Calculated properties

We ran r²SCAN+rVV10//rev-vdW-DF2 on CC(CF₃)O adsorbed on the Ir(211) surface (remark: the same calculation in rev-vdW-DF2 missed its lab check) and found that its formation energy with CH₄(g), H₂O(g), HF(g) and H₂(g) as reference species is 4.80 eV.

When Ti(CH3)(NH2)Cl3 adsorbed on N/Ti-terminated TiN(100) is calculated with optB88-vdW//rev-vdW-DF2 (remark: the same calculation in rev-vdW-DF2 missed its lab check), the formation energy relative to Ti(s), CH₄(g), HCl(g), NH₃(g) and H₂(g) is -7.40 eV.

When interstitial oxygen in amorphous InGaZnO₄ (at a site where it rests at charge 0 as a peroxide ion, with O bonded to Ga at 1.94 Å, In at 2.21 Å, and O bonded to In at 2.10 Å, Zn at 2.17 Å, Fermi level at the conduction band minimum, against ½O2) is calculated with HISS (remark: a learned potential made the glass; not checked against measurements, and a related check on crystals missed; one site in one model), the energy of formation for charge state 0 is 0.89 eV and the energy of formation for charge state -2 is -2.53 eV.

We ran rev-vdW-DF2 on CHCHCCH adsorbed on the Cu(111) surface (remark: this method missed its lab check) and found that its E_form using CH₄ gas and H₂ gas as references is 6.24 eV.

We ran HSE06 (relaxed in HSE06) on interstitial Cl in amorphous In-Ga-Zn-O with an In:Ga:Zn atomic ratio of 3:2:1 (at a site hosting a chloride anion at q = -1, Cl coordinated to two In (2.59 Å, 2.86 Å), EF = EC, ½Cl₂ reference) (remark: a learned potential made the glass; not checked against measurements; one site in one model; includes a lasting rearrangement of the glass) and found that its energy of formation for charge state -1 is -0.12 eV.

We ran optB88-vdW//rev-vdW-DF2 on CHCHCHCHC adsorbate on PtSi(011) with Si termination, indexed with axes b < a < c (remark: the same calculation in rev-vdW-DF2 missed its lab check; the surface itself rearranges) and found that its E_form using CH₄ gas and H₂ gas as references is 5.88 eV.

When one extra H2O molecule (intact or dissociated into two OH groups) in amorphous In-Ga-Zn-O (In:Ga:Zn = 2:1:2) (at a site beside a void where it rests at charge 0 as two hydroxyls, with O bonded to Zn at 1.90 Å, In at 2.18 Å, and O bonded to Zn at 2.06 Å, Zn at 2.16 Å, Zn at 2.22 Å, Fermi level at the conduction band minimum, against water vapour) is calculated with HSE06 (remark: a learned potential made the glass; not checked against measurements, and a related check on crystals missed; without dispersion; one site in one model; includes a lasting rearrangement of the glass), the energy of formation for charge state 0 is -0.49 eV.

We ran r²SCAN+rVV10//rev-vdW-DF2 on CH on Rh(111) with 23.8 preadsorbed B atoms per nm² (A = 1.01 nm²) (remark: the same calculation in rev-vdW-DF2 missed its lab check on clean surfaces; the surface itself rearranges; the layer rearranges into a lower form than its reference; the slab's lower magnetic state isn't used) and found that its E_form using CH₄ gas and H₂ gas as references is 0.41 eV and its weakening of adsorption relative to the clean surface (positive if weaker) is -0.19 eV.

We ran r²SCAN+rVV10//rev-vdW-DF2 on BH₂ adsorbed on the Mo(111) surface (remark: the same calculation in rev-vdW-DF2 missed its lab check) and found that its E_form using BH₃ gas and H₂ gas as references is -2.73 eV.

We ran HISS on one Cl atom replacing one O atom in amorphous Ga-Zn oxide (Ga:Zn atomic ratio 1:5) (mean over sites, Fermi level at the conduction band minimum, against ½Cl₂ and ½O₂) (remark: a learned potential made the glass; not checked against measurements) and found that its energy of formation for charge state +1 is 2.46 eV.

When a single F-for-O substitution in an amorphous oxide with cation composition In:Ga:Zn = 1:3:2 (EF = EC, relative to ½F₂ and ½O₂, O site bonded in the pristine host to Ga at 1.86, 1.87 and 2.19 Å and In at 2.30 Å) is calculated with HSE06 (relaxed in HSE06) (remark: a learned potential made the glass; not checked against measurements; one site in one model; the ion has left its site, so it's more like an interstitial near a neutral vacancy), the energy of formation for charge state -1 is 0.04 eV.

When CH3CCHCCH3 adsorbed on Al-terminated θ-CuAl2(001) precovered with 10.9 O per nm² (1.46 nm² cell) is calculated with optB88-vdW//rev-vdW-DF2 (remark: the same calculation in rev-vdW-DF2 missed its lab check on clean surfaces; the surface itself rearranges; the layer has a lower arrangement that the search missed; may include a further rebuilding of the surface), the E_form using CH₄ gas and H₂ gas as references is 4.67 eV and the weakening of adsorption relative to the clean surface (positive if weaker) is 0.60 eV.

We ran rev-vdW-DF2 on SiHOC(CH3)(CHC(CH3)(O)) adsorbed on Sc/Si-terminated ScSi(010) (axes c < a < b) (remark: this method missed its lab check; the program warned about an electronic state) and found that its formation energy with CH₄(g), H₂O(g), SiH₄(g) and H₂(g) as reference species is 1.96 eV.

When CH2NC adsorbed on W(110) is calculated with optB88-vdW//rev-vdW-DF2 (remark: the same calculation in rev-vdW-DF2 missed its lab check), the formation energy referenced to gas-phase CH₄, NH₃ and H₂ is 1.81 eV.

When Ru(acac)(CO)2 adsorbed on Al-terminated RuAl(100) (acac: acetylacetonate) is calculated with optB88-vdW//rev-vdW-DF2 (remark: the same calculation in rev-vdW-DF2 missed its lab check), the formation energy relative to Ru(s), CH₄(g), H₂O(g) and H₂(g) is 4.91 eV.

We ran optB88-vdW//rev-vdW-DF2 on CH3C adsorbed on Si-terminated NbSi2(10-12) (remark: the same calculation in rev-vdW-DF2 missed its lab check) and found that its E_form using CH₄ gas and H₂ gas as references is 1.31 eV.

When an O vacancy holding two H in amorphous In-Ga oxide (In:Ga = 3:1) (mean over sites, Fermi level at the conduction band minimum, against ½O2 and ½H2) is calculated with r²SCAN (remark: a learned potential made the glass; not checked against measurements), the energy of formation for charge state +2 is 2.09 eV and the energy of formation for charge state 0 is 4.28 eV.

We ran rev-vdW-DF2 on Cp adsorbed on Ru(10-15) (remark: this method missed its lab check) and found that its E_form using CH₄ gas and H₂ gas as references is 3.30 eV.

We ran HSE06 (relaxed in HSE06) on one extra H2O molecule (intact or dissociated into two OH groups) in amorphous In-Ga-Zn-O (In:Ga:Zn = 2:1:1) (at a site beside a void where it rests at charge 0 as a whole molecule, with O bonded to Zn at 2.11 Å, Fermi level at the conduction band minimum, against water vapour) (remark: a learned potential made the glass; not checked against measurements, and a related check on crystals missed; without dispersion; one site in one model) and found that its energy of formation for charge state 0 is -0.89 eV.

When interstitial O in non-crystalline In-Zn oxide of metal ratio In:Zn = 5:1 (EF = E_CBM, μ_O = ½E(O₂), peroxide site, bond lengths at q = 0: O(1)–Zn 1.95 Å, O(1)–In 2.36 Å, O(2)–Zn 2.12 Å, O(2)–In 2.15 Å) is calculated with DD-PBE0 (remark: a learned potential made the glass; not checked against measurements, and a related check on crystals missed; a single hole may be bound too weakly; one site in one model), the energy of formation for charge state -1 is 0.59 eV.

When Ga_Al defect near the interface between amorphous Al₂O₃ and the amorphous InGaZn₄O₇ beneath it (0.1 Å into the amorphous InGaZn4O7 from interface 1, at a site bonded to 5 O, Fermi level at the VBM of amorphous InGaZn4O7, against α-Ga and fcc Al) is calculated with r²SCAN (remark: one site in one model; not checked against measurements), the formation energy for a defect charge of 0 is 2.83 eV.

We ran HSE06 on interstitial F in amorphous In-Ga-Zn-O with an In:Ga:Zn atomic ratio of 1:2:1 (at a site where it rests at charge -1 as a fluoride ion, with F bonded to Ga at 1.91 Å, Fermi level at the conduction band minimum, against ½F2) (remark: a learned potential made the glass; not checked against measurements; one site in one model) and found that its energy of formation for charge state -1 is -3.18 eV.

We ran HSE06 on interstitial O in non-crystalline In-Ga oxide of metal ratio In:Ga = 1:1 (mean over sites, Fermi level at the conduction band minimum, against ½O₂) (remark: a learned potential made the glass; not checked against measurements, and a related check on crystals missed) and found that its energy of formation for charge state 0 is 1.11 eV and its energy of formation for charge state -2 is -0.74 eV.

When CHNC(CH₃)NC adsorbed on CoAl(110) exposing both Al and Co atoms is calculated with RPBE//rev-vdW-DF2 (remark: the same calculation in rev-vdW-DF2 missed its lab check), the formation energy referenced to gas-phase CH₄, NH₃ and H₂ is 6.51 eV.